DFT results

## GeBiTe₂ [C2/m, no. 12]
PBEsol results
volume: 28.9 Å³/atom

## α-Fe2O3 [R-3c]
WC results
remark: doubtful: the run may have ended in a false, metastable or unconverged electronic or spin state
largest spin moment on one atom: 3.487 μB
measured: ordered moment 5 μB (α, corundum, for Fe)

## rutile ZnF2 [P42/mnm], -1.5% uniaxial strain along [001]
PBE results
static permittivity: 8.2

## ThZn₄C₄ [I4/m, no. 87], at the lattice parameters of ThAl₄C₄
PBEsol results
density of states within about 0.2 eV of the Fermi level: 0.730 states/eV per atom
elastic constant C11: 181.2 GPa
elastic constant C12: 136.1 GPa
elastic constant C13: 129.4 GPa
elastic constant C33: 253.6 GPa
elastic constant C44: 11.41 GPa